Simulation summary

DFT-PBE gives Hg2GaF5 [Immm] a volume per atom of 16 Å3/atom.